DFT results

crystal	space group	case	theory	remark	highest zone-center phonon [cm⁻¹]
Ni<sub>2</sub>PtTa	P4/mmm, #123	-	DFT-HSE06	without LO-TO splitting	234
CaK<sub>2</sub>O<sub>4</sub>Sn	P2/m, #10	-	SevenNet-l3i5 (machine-learned potential)	without LO-TO splitting	495
GaLaO	P4/nmm, #129	-	DFT-r2SCAN	without LO-TO splitting	453
Ga<sub>2</sub>LaPdSi	I4mm, #107	-	PET-OMat-S (machine-learned potential)	without LO-TO splitting	314
Mn<sub>7</sub>Ni	Pmmm, #47	-	DFT-PBEsol	doubtful; without LO-TO splitting	295
Co3CuNi2	P3m1	-	MACE-MPA-0 (machine-learned potential)	without LO-TO splitting	266
Au<sub>2</sub>Ca<sub>2</sub>Mg	Immm, #71	-	PET-OMat-S (machine-learned potential)	without LO-TO splitting	242
Ge<sub>2</sub>S<sub>6</sub>Se<sub>4</sub>Sn<sub>3</sub>	P3m1, #156	-	PET-OMat-S+D3(BJ) (machine-learned potential)	without LO-TO splitting	354
HfNZr<sub>2</sub>	Cmc2<sub>1</sub>, #36	-	PET-OMat-S (machine-learned potential)	without LO-TO splitting	517
AgNb<sub>3</sub>	P4/nmm, #129	-	DFT-HSE06	without LO-TO splitting	237
AgK<sub>5</sub>O<sub>2</sub>Pd	P4/mmm, #123	-	GAM	without LO-TO splitting	413
Cu<sub>2</sub>In<sub>3</sub>Ni	P3m1, #156	-	SevenNet-l3i5 (machine-learned potential)	without LO-TO splitting	235
GaKS<sub>2</sub>	C2, #5	-	PET-MAD-S 1.6 (machine-learned potential)	without LO-TO splitting	399
C<sub>18</sub>H<sub>10</sub>Te<sub>4</sub>	P-1, #2	pressure: 3 GPa	PET-OMat-S+D3(BJ) (machine-learned potential)	without LO-TO splitting	3207
BiHf<sub>2</sub>KO<sub>6</sub>	Amm2, #38	-	PET-OMat-S (machine-learned potential)	without LO-TO splitting	750
Lu2CN2O2	P63/mmc	-	DFT-PBEsol	without LO-TO splitting	2230
C10H16N4O4	P21/c	-	HSE06+D3(BJ)	without LO-TO splitting	3270
AlHfTa	P6<sub>3</sub>/mmc, #194	-	DFT-HSE06	without LO-TO splitting	343
Cu2CoAl4	P4/mmm	-	DFT-HSE06	without LO-TO splitting	349
AgCu<sub>2</sub>InNi<sub>2</sub>	P3m1, #156	-	SevenNet-0 (machine-learned potential)	without LO-TO splitting	206
CTaW<sub>2</sub>	Cmmm, #65	-	DFT-r2SCAN	without LO-TO splitting	783
TaMoNiAl	F-43m	-	SevenNet-0 (machine-learned potential)	without LO-TO splitting	259
KNbS<sub>2</sub>	P-6m2, #187	-	DFT-PBEsol	without LO-TO splitting	412
In2Ga2PSb3	R-3m	-	DFT-PBEsol	without LO-TO splitting	180